Computed values

Calculations on carbon interstitial at the coincident-site interface joining the tetragonal polymorph of MoSi2(110) to the Ti-terminated TiN(111) face (1 solute per 0.71 nm², 4:9 surface unit cell match, twist angle 0.1°, TiN strain 0.9% and 0.6%) with DFT (r2SCAN) (remark: not checked against measurements; an idealized interface, with no sites tried inside the TiN; the conductor would break within itself first) yield a free-surface segregation energy from an interstitial site in bulk MoSi2 (negative if bound) (solute on the TiN fracture surface) of -4.56 eV.